Calculated properties

Compound	Case	Method	Remark	C 1s XPS chemical shift vs. gas-phase Al(CH3)3 (its C bonded to 3 H and Al) [eV]
α-cristobalite SiO2(101) with 4.9 single silanols per nm²	C atom (in C2H6Al; bonded to 3 H and Al; one of 2 alike) of the adsorbed product of the step O-SiMe3* + AlMe3 → O-AlMe2* + SiMe4 (earlier: SiMe3(NMe2) binds at O-H and loses NMe2 as HNMe2), coverage 0.61 per nm²	HSE06 ΔSCF on r²SCAN+rVV10 geometries	not checked against measurements; the product may have lower forms	-0.36